DFT results

formula; space group; case; theory; remark; result
AlF3(11-20) (R-3c) covered by GaSb(110) (F-43m); -; -; r2SCAN+rVV10 with HSE06 band edges; -; "valence band step from AlF3 to GaSb 7.73 eV; conduction band step from AlF3 to GaSb -2.40 eV"
YGe/c-BN(110) stack; -; -; r2SCAN with HSE06 band edges; this method failed its lab check; "n-type Schottky barrier 2.60 eV; p-type Schottky barrier 3.18 eV"
P-4m2 Si3Ge(112) [diamond structure (110)] on F-43m ZnS(110); -; -; r2SCAN+rVV10 with dielectric-dependent hybrid r2SCAN band edges; not checked against measurements; "valence band step from ZnS to Si3Ge 2.33 eV; conduction band step from ZnS to Si3Ge -0.83 eV"
Os(0001) on top of monoclinic tungsten trioxide-type WO3(010); -; -; r2SCAN+rVV10; -; film–substrate separation 1.94 Å
InAs/In0.8125Al0.1875As0.625Sb0.375 heterojunction on a (001) InAs substrate; -; -; HSE06 + SOC; -; "conduction band step from InAs to In0.8125Al0.1875As0.625Sb0.375 0.396 eV; valence band step from In0.8125Al0.1875As0.625Sb0.375 to InAs -0.295 eV; theoretical band gap E_g of InAs 0.300 eV; theoretical band gap E_g of In0.8125Al0.1875As0.625Sb0.375 0.401 eV"
crystalline Pt–HfO2 interface, interfacial oxygen 4.5 nm⁻²; -; -; r2SCAN meta-GGA; a learned potential made the glass; "workfunction of the detached gate metal 6.558 eV; unrelaxed work of separation 1.785 J/m2"
CsGeI3(11-20) (R3m) deposited on RbSmS2(10-14) (R-3m); -; -; r2SCAN+rVV10; -; "work of separation (WoS) 0.17 J/m2; minimum distance across the interface d_min 3.32 Å; interface dipole Δ 0.17 eV"
YTaO4(11-1) (P2/c) deposited on CdS(11-20) (P63mc); -; -; r2SCAN+rVV10; -; "work of separation (WoS) 0.70 J/m2; minimum distance across the interface d_min 2.24 Å; interface dipole Δ -0.14 eV"
Al2O3(0001) (R-3c) deposited on GaSe(0001) (P63/mmc); -; -; r2SCAN+rVV10; -; "work of separation (WoS) 0.33 J/m2; minimum distance across the interface d_min 2.92 Å; interface dipole Δ 0.57 eV"
SiC2N4(111) (Pn-3m) (distorted by relaxation) deposited on Ru(0001) (P63/mmc); -; -; r2SCAN+rVV10; this method missed its lab check; out-of-plane optical permittivity ε_∞,⊥ of the film 2.41
Mo3Ge(110) (Pm-3n) deposited on TiPtGe(110) (F-43m); -; -; r2SCAN+rVV10; this method failed a lab check: work of separation; work of separation (WoS) 4.35 J/m2
WSe2; P63/mmc; -; r2SCAN meta-GGA; a coarse k-mesh leaves it low; ion-clamped dielectric constant 14.4
Ni(100) (Fm-3m) deposited on K2S3(010) (Cmc21); -; -; r2SCAN+rVV10; -; "minimum distance across the interface d_min 2.16 Å; interface dipole Δ 1.44 eV"
WNi4/ZnO(0001) stack; -; -; r2SCAN meta-GGA; -; specific interfacial energy 2.12 J/m2
B0.6Si0.4O1.03N0.44 deposited on 4H-SiC; -; -; r2SCAN with hybrid band edges; a learned potential made the glass; hole injection barrier 1.017 eV
Ga/ZnTe(110) stack; -; -; r2SCAN with HSE06 band edges; "this method failed a lab check: a barrier's change between two contacts on one III–V crystal; this method failed a lab check: a barrier's change between two nitrides or other such compounds on Si or Ge"; "n-type Schottky barrier 1.04 eV; p-type Schottky barrier 0.92 eV"
Se_Si substitutional impurity at the Er3Si5(11-21)∥Si(001) interface; -; 1.69×10¹⁴ per cm²; HSE06 hybrid DFT; "another sort of site lies lower; a lone dopant may differ; an idealized interface; the same calculation in r2SCAN failed its lab check"; "Φ_Bn 0.44 eV; SBH for holes 0.71 eV"
VPd2/α-Ga2O3(0001) stack; -; -; r2SCAN meta-GGA; -; specific interfacial energy 1.36 J/m2
P63/m Sr3GaN3(0001) on F-43m GaP(111)B; -; -; r2SCAN+rVV10 with HSE06 band edges; -; "valence band step from GaP to Sr3GaN3 -0.67 eV; conduction band step from GaP to Sr3GaN3 -1.47 eV"
PtSn2/ZnO(0001) stack; -; -; r2SCAN meta-GGA; -; specific interfacial energy -0.16 J/m2
B in place of Ge or Si at the interface of NiSi0.5Ge0.5(010) on Si0.5Ge0.5(001); -; 1.62×10¹⁴ per cm²; r2SCAN meta-GGA; "the Fermi level reaches a band edge; an idealized interface; this method failed its lab check"; ΔΦ_Bn (doped − undoped) 0.06 eV
YSi2(101) (I41/amd) deposited on CuAlS2(101) (I-42d); -; -; r2SCAN+rVV10; -; "minimum distance across the interface d_min 2.27 Å; interface dipole Δ -1.27 eV"
antimony replacing silicon at the interface between type-A CoSi2(111) and Si(111); -; 0.65×10¹⁴ per cm²; r2SCAN meta-GGA; "the contact is strongly strained; an idealized interface; this method failed its lab check"; "segregation energy from bulk Si -0.34 eV; segregation energy E_seg from the CoSi2 interior -0.71 eV"
Cmcm HfSi2(001) on Cmc21 Si2N2O(100); -; -; r2SCAN+rVV10; -; minimum distance across the interface d_min 1.65 Å
Ir(001) on Si3N4(10−10) (α-silicon nitride structure); -; -; r2SCAN+rVV10 with HSE06 band edges; -; n-type Schottky barrier 4.19 eV
Ni(100)/monolayer WS2 contact; -; -; r2SCAN+rVV10 with HSE06 band edges; this method failed a lab check: a barrier's change between two contacts, against spectra; "n-type Schottky barrier 0.848 eV; p-type Schottky barrier 1.219 eV"
Fd-3m C(111) on P212121 KAs(001); -; -; r2SCAN+rVV10 with HSE06 band edges; -; "valence band step from KAs to C -1.35 eV; conduction band step from KAs to C 2.61 eV"
Pt2Si(112) (I4/mmm) deposited on SnO2(100) (P42/mnm); -; -; r2SCAN+rVV10; this method failed a lab check: work of separation; work of separation (WoS) 1.43 J/m2
TiB(001) (Pnma) deposited on ZnSnSb2(100) (I-42d); -; -; r2SCAN+rVV10; -; "minimum distance across the interface d_min 2.28 Å; interface dipole Δ -0.46 eV"
Pm-3m ZrRh3(100) on I-42d AgInTe2(001); -; -; r2SCAN+rVV10; -; "minimum distance across the interface d_min 2.55 Å; interface dipole Δ -0.65 eV"
LaScO3(001) (Pnma) deposited on RuAl(110) (Pm-3m); -; -; r2SCAN+rVV10; "an idealized interface; this method failed its lab check"; "high-frequency (clamped-ion) inverse interface capacitance -1.5 m²/F; ΔEOT in the optical (ion-clamped) limit -0.5 Å"
Cm ScAl3N4(010) on P-6m2 WN(0001), which rearranged; -; -; r2SCAN+rVV10; this method missed its lab check; out-of-plane static ε_r of the film 9.18